Computed values

Within HSE06, the Co_i defect in α-aluminium oxide (charge 0, spin 1/2, about C1 symmetry) (remark: this charge is never the stable one) is found to have a total spin population on the Al atoms of -0.11 electrons, a total spin population on the Co atoms of 1.12 electrons and a total spin population on the O atoms of 0.00 electrons.
The Ga_Al-Zn_Al complex in w-aluminium nitride (charge 0, spin 1/2, about Cs symmetry) was studied in PBEsol on HSE06 geometries, where its total spin population on the Al atoms equals 0.02 electrons, its total spin population on the Ga atoms equals 0.01 electrons, its total spin population on the N atoms equals 0.92 electrons and its total spin population on the Zn atoms equals 0.06 electrons.
The Al_Ga-Ca_Ga complex in beta-gallia (C2/m, No. 12) (charge 0, spin 1/2, on the Ga site with 6 O at a mean 2.00 Å and the Ga site with 6 O at a mean 2.00 Å, about C1 symmetry) was studied in r2SCAN on HSE06 geometries, where its total spin population on the Al atoms equals -0.01 electrons, its total spin population on the Ca atoms equals 0.00 electrons, its total spin population on the Ga atoms equals -0.01 electrons and its total spin population on the O atoms equals 1.02 electrons.
The Al_Si-B_Si complex in hafnium orthosilicate (HfSiO4) (I41/amd, No. 141) (charge -1, spin 1/2, about Cs symmetry) was studied in DD-PBE0 on HSE06 geometries, where its total spin population on the Al atoms equals 0.00 electrons, its total spin population on the B atoms equals -0.01 electrons, its total spin population on the Hf atoms equals -0.02 electrons, its total spin population on the O atoms equals 1.03 electrons and its total spin population on the Si atoms equals 0.00 electrons.